- ordered Hg₀.₅Zn₀.₅Se(112) surface in P-4m2, no. 115: the study of adsorption in HSE06+D4 (starting from r²SCAN+rVV10's structures) adsorption energy of CO by HSE06+D4 -0.35 eV